DFT results

compound	space group	system	experiment	method	remark	net magnetic moment μ [μB per atom]
AlRuSr₂O₆	Fm3̄m, No. 225	(001)-plane biaxial strain: +1%	-	LDA	not the ground state	0.15
Ni₂CoGe	P4/mmm, No. 123	-	-	LDA	-	0.17
Ni₃Co₄Ir	C2/m, No. 12	-	-	SOGGA	-	1.12
UAu2	Cmcm	-	-	rVV10	-	0.90
CoAg₂GeSe₄	Pmn2₁, No. 31	AFM ↑↑↓↓	-	LDA	doubtful: this method may have relaxed the cell to another structure than the given one	0.00
LiPd₂Mn	Fm3̄m, No. 225	-	-	r2SCAN	-	1.16
FeMn₅Pt₆	C2/m, No. 12	-	-	HSE06	not the ground state	2.19
Cu2WO5	C2/m	-	-	PBEsol	-	0.00
MoRb₄S₄	P4̄3m, No. 215	[110]–[001] shear strain: +1.2%	-	WC	-	0.22
triiron aluminide	I4/mmm, No. 139	FM	Fe3Al (Fm-3m): saturation moment per atom 1.3 μB	PBEsol	-	1.44
SnAgMn₂S₄	I4̄, No. 82	-	-	v2-sregTM	-	0.00
Co₄Sc₅Si	P4/mmm, No. 123	-	-	vdW-DF-cx	-	0.13
Ni₂La₂O₅	C2/c, No. 15	P = 4 GPa	-	HSE06	-	0.22
Ga₂CuIr₂FeTi₂	P4̄m2, No. 115	P4̄m2 ordering, 100% unlike pairs	-	optPBE-vdW	-	0.00
H₈Co₃P₂O₁₂	P2₁/c, No. 14	-	-	r2SCAN+rVV10	-	0.36
AgCoCaSi₂	I4̄m2, No. 119	same cell size and shape as CaCoCuSi₂	-	WC	-	0.09
Ti3Co5Al4	Pmm2	-	-	LDA	-	0.05
Pt5Ni4Ag	P4/mmm	-	-	r2SCAN+rVV10	-	0.53
Pd₃Co₂Fe₂	R3m, No. 160	(0001)-plane biaxial strain: +2.4%	-	SOGGA	-	1.45
V₂Se₃Te	R3m, No. 160	same cell size and shape as Mo₂Se₃Te	-	LDA	-	0.29
FeRbF₆	R3̄m, No. 166	two-up, one-down spin sequence	-	LDA+U	-	0.12
CrHfF6	I4/mmm	at 9 GPa	-	N12	-	0.50
Fe₂MoB₄	Immm, No. 71	-	-	LDA	-	0.17
CrPd5Cu2	I4/mmm	-	-	BEEF-vdW	not the ground state	0.40